Simulation summary

Q: What does r2SCAN+rVV10//rev-vdW-DF2 give for SiH2CH3 on Si-terminated tetragonal WSi2(112) (remark: the same calculation in rev-vdW-DF2 missed its lab check; some starts fell apart, so it may be short-lived)?
A: The ΔEf (vs. CH4(g), SiH4(g), H2(g)) is -0.72 eV.

Task: estimate the r2SCAN result for a-InGaZnO (In:Ga:Zn = 1:1:2) with one O atom replaced by F (O site, host d(O–Zn) = 1.93, 2.01, 2.11 Å and d(O–In) = 2.08 Å, EF = E_CBM, μ = ½E(F2) and ½E(O2)) (remark: a learned potential made the glass; not checked against measurements; one site in one model; in a larger cell the conduction band may take its electrons).
Answer: formation energy of the defect in the -1 charge state -0.14 eV

Task: estimate the RPBE//rev-vdW-DF2 result for CCHCHCHCC on Rh(211) (remark: the same calculation in rev-vdW-DF2 missed its lab check).
Answer: ΔE_form (ref. CH4(g) and H2(g)) 7.79 eV

Q: What does rev-vdW-DF2 give for CH2C(O)CHCCHC adsorbed on Ru(0001) (remark: this method missed its lab check)?
A: The ΔEf (vs. CH4(g), H2O(g), H2(g)) is 5.16 eV.

Q: What does DD-PBE0 give for fluorine substituting for oxygen in amorphous InGaZnO4 with a low density of 5.53 g/cm³ (O site, d(O–Zn) = 1.84, 1.87 Å and d(O–In) = 2.11 Å in the pristine structure, EF = E_CBM, chemical potentials from ½F2 and ½O2) (remark: a learned potential made the glass; not checked against measurements; one site in one model; may include the glass's own relaxation; the ion has left its site, so it's more like an interstitial near a neutral vacancy)?
A: The formation energy of the defect in the -1 charge state is -0.53 eV.

Task: estimate the r2SCAN+rVV10//rev-vdW-DF2 result for a single Mo atom adsorbed on Mo(321) with 7.2 preadsorbed Cl atoms per nm² (in-plane cell area 1.11 nm²) (remark: the same calculation in rev-vdW-DF2 missed its lab check on clean surfaces).
Answer: E_f vs. bulk Mo 0.57 eV and change in E_ads with respect to the pristine surface (positive = less strongly bound) -0.01 eV

Q: What does optB88-vdW//rev-vdW-DF2 give for Ni(tmeda)(CH3)Cl adsorbed on Ni(111) (tmeda: tetramethylethylenediamine) (remark: the same calculation in rev-vdW-DF2 missed its lab check)?
A: The ΔEf (vs. Ni(s), CH4(g), NH3(g), HCl(g), H2(g)) is 4.13 eV.

Task: estimate the rev-vdW-DF2 result for CH3N adsorbed on the (110) facet of Mo5Si3 with Si as the terminating layer (remark: this method missed its lab check).
Answer: ΔEf (vs. CH4(g), NH3(g), H2(g)) -0.22 eV

Task: estimate the HSE06 result for a-InGaZnO (In:Ga:Zn = 1:1:4) with one O atom replaced by F (parent site O, CN = 3: Ga 1.82 Å, Zn 1.89 Å, Zn 1.92 Å, Fermi level: CBM, references: ½F2, ½O2) (remark: a learned potential made the glass; not checked against measurements; one site in one model).
Answer: formation energy of the defect in the +1 charge state -0.58 eV and formation energy of the defect in the -1 charge state 1.72 eV

Task: estimate the HSE06 (relaxed in HSE06) result for F interstitial defect in amorphous Ga2O3 (averaged across sites, EF at the CBM, relative to half the F2 energy) (remark: a learned potential made the glass; not checked against measurements).
Answer: formation energy of the defect in the -1 charge state -3.68 eV

Q: What does optB88-vdW//rev-vdW-DF2 give for CH3C(C)CH2 adsorbed on the (10-12) facet of TaSi2 with Si as the terminating layer (remark: the same calculation in rev-vdW-DF2 missed its lab check; the surface itself rearranges)?
A: The ΔE_form (ref. CH4(g) and H2(g)) is 3.00 eV.

Q: What does r2SCAN+rVV10//rev-vdW-DF2 give for SiFI2 on the silicon-terminated (021) surface of C49-phase TiSi2 (lattice parameters a < c < b) (remark: the same calculation in rev-vdW-DF2 missed its lab check; some starts fell apart, so it may be short-lived)?
A: The formation energy ΔEf with respect to gaseous HF, SiH4, HI and H2 is -3.69 eV.

Task: estimate the DD-PBE0 result for O-site N in amorphous Ga-Zn mixed oxide ([Ga]:[Zn] = 1:5) (oxygen position formerly bound to four zinc atoms at 1.93, 1.95, 1.95 and 2.02 Å, Fermi level at the bottom of the conduction band, relative to half a molecule each of N2 and O2) (remark: a learned potential made the glass; not checked against measurements, and a related check on crystals missed; one site in one model).
Answer: formation energy of the defect in the +1 charge state 6.76 eV and formation energy of the defect in the -1 charge state 3.17 eV

Task: estimate the rev-vdW-DF2 result for SiH3SiH adsorbed on Si-terminated TiSi(210) (axes b < c < a) (remark: this method missed its lab check).
Answer: ΔE_form (ref. SiH4(g) and H2(g)) -1.25 eV

Task: estimate the r2SCAN result for an interstitial H atom close to the interface between SiO2 and 4H-SiC(1-100) (1.8 Å into the amorphous SiO2 from interface 1, bonded to 1 O at charge +1, bonded to 1 O at charge -1, Fermi level at the VBM of 4H-SiC, against H2 molecules) (remark: one site in one model; not checked against measurements).
Answer: formation energy, charge state +1 -0.51 eV

Task: estimate the optB88-vdW//rev-vdW-DF2 result for SiClOH adsorbed on the (110) facet of Mo3Si with Si as the terminating layer (remark: the same calculation in rev-vdW-DF2 missed its lab check).
Answer: formation energy ΔEf with respect to gaseous H2O, SiH4, HCl and H2 -2.52 eV

Task: estimate the HISS result for an H interstitial defect near the Al2O3–Al0.25Ga0.75N(0001) interface (2.4 Å into the amorphous Al2O3 from interface 1, the Ga face, (0001), of Al0.25Ga0.75N against Al2O3, bonded to 1 O at charge +1, bonded to 3 Al at charge -1, Fermi level at the VBM of Al0.25Ga0.75N, against H2 molecules) (remark: one site in one model; not checked against measurements).
Answer: formation energy, charge state 0 2.45 eV and formation energy, charge state -1 4.12 eV

Task: estimate the HSE06 (relaxed in HSE06) result for interstitial O in amorphous In-Ga-Zn oxide (In:Ga:Zn = 2:3:1) (at a site where it rests at charge 0 as a peroxide ion, with O bonded to Ga at 2.06 Å, Ga at 2.24 Å, In at 2.28 Å, and O bonded to In at 2.19 Å, In at 2.45 Å, Fermi level at the conduction band minimum, against ½O2) (remark: a learned potential made the glass; not checked against measurements, and a related check on crystals missed; one site in one model).
Answer: formation energy of the defect in the 0 charge state 0.29 eV, formation energy of the defect in the -1 charge state -0.06 eV and formation energy of the defect in the -2 charge state -1.11 eV

Task: estimate the rev-vdW-DF2 result for Ta(CH3)Cl4 adsorbed on the (110) facet of Al3Ta with Al as the terminating layer (remark: this method missed its lab check).
Answer: formation energy referenced to solid Ta and gas-phase CH4, HCl and H2 -4.45 eV

Q: What does r2SCAN+rVV10//rev-vdW-DF2 give for AlH(N(CH3)3) adsorbed on the Pt (111) facet (remark: the same calculation in rev-vdW-DF2 missed its lab check; a pose with a barely broken bond is lower; some starts fell apart, so it may be short-lived)?
A: The formation energy referenced to solid Al and gas-phase CH4, NH3 and H2 is -0.69 eV.

Q: What does HSE06 (relaxed in HSE06) give for O-site Cl in amorphous In-Ga mixed oxide ([In]:[Ga] = 3:1) (O site, d(O–Ga) = 1.84, 1.88 Å and d(O–In) = 2.18 Å in the pristine structure, EF = E_CBM, chemical potentials from ½Cl2 and ½O2) (remark: a learned potential made the glass; not checked against measurements; one site in one model; the ion has left its site, so it's more like an interstitial near a neutral vacancy)?
A: The formation energy of the defect in the -1 charge state is 3.68 eV.

Q: What does DD-PBE0 give for F at an interstitial site in amorphous In-Zn oxide (In:Zn = 1:3 at. ratio) (site occupied as fluoride at defect charge -1, F shared by two Zn cations 1.96 and 2.05 Å away, electron chemical potential at the CBM, ½F2 reference state) (remark: a learned potential made the glass; not checked against measurements; one site in one model)?
A: The formation energy of the defect in the -1 charge state is -2.93 eV.

Task: estimate the r2SCAN result for a-InGaZnO (In:Ga:Zn = 1:3:2) with one O atom replaced by Cl (O site, d(O–Ga) = 1.84, 1.85 Å and d(O–Zn) = 1.99 Å in the pristine structure, EF = E_CBM, chemical potentials from ½Cl2 and ½O2) (remark: a learned potential made the glass; not checked against measurements; one site in one model; includes a lasting rearrangement of the glass).
Answer: formation energy of the defect in the -1 charge state 2.65 eV

Task: estimate the r2SCAN+rVV10//rev-vdW-DF2 result for Al(N(CH3)2)(Me-amd) adsorbed on Al/Sc-terminated Al3Sc(111) (Me-amd: N,N'-dimethylacetamidinate) (remark: the same calculation in rev-vdW-DF2 missed its lab check).
Answer: formation energy referenced to solid Al and gas-phase CH4, NH3 and H2 4.11 eV